platinum mercury phosphide Pt5HgP (space group P4/mmm), (111)-oriented surface; r²SCAN; surface energy: 1.32 J/m2
lithium beryllium phosphide LiBeP (space group P4/nmm), (001)-oriented surface; r²SCAN; surface energy: 0.43 J/m2
intermetallic Nb7IrGa24(001) surface (space group P4/mmm); r²SCAN; surface energy: 1.20 J/m2
MgCdTe2 (space group R3m); HSE; computed band gap: 2.22 eV
Ba24W7SeO48 (space group Fm-3m); HSE; density: 6.61 g/cm³; energy above competing phases: 94 meV/atom
samarium vanadium oxide Sm2V2O7 (space group Fd-3m); r2SCAN+U; volume: 11.9 Å³/atom
intermetallic TiWNi6(010) surface (space group Pmm2); r²SCAN (remark: on the TiNi3 side of (010), O next to Ni and Ti, H to Ni); energy of H2O's fragments side by side in r2SCAN: -2.17 eV
intermetallic Sm2Pd5Cu5 (space group Cmmm); r²SCAN; formation energy: -0.47 eV/atom
intermetallic MgTaPt6 (space group P4/mmm); r²SCAN; shear modulus: 104 GPa; Young's modulus: 272 GPa
intermetallic TiTaTc2 (space group Fm-3m); r²SCAN; volume: 15.4 Å³/atom
ZnAlBS4(110) surface (space group I-4); r2SCAN+rVV10; semilocal electron affinity: 3.61 eV; semilocal ionisation energy: 6.99 eV
intermetallic Sc2RuIn (space group P4/mmm); r²SCAN; energy of the cheapest swap of two unlike atoms: 1.53 eV